DFT results

## surface of dried amorphous SiO<sub>2</sub>, with exposed Si atoms under strain and 1.4 free OH per square nanometre, O atom (in C2H3O2; bonded to C) of reacted acetic acid (split into C2H3O2 (on Si) and H (on O)), surface coverage 0.69 nm⁻²
PBEsol ΔSCF on r2SCAN+rVV10 geometries results
remark: its lab check passed, but had no case like this; one small patch, and a learned potential made the glass; the surface is metastable, as it has a lower form; other products may be lower
oxygen 1s ionisation energy referred to the adsorbate-free surface's vacuum level after calibration against a single measured line: 538.16 eV
oxygen 1s core-electron binding energy shift (ΔCEBE) from the same level in the substrate: -0.02 eV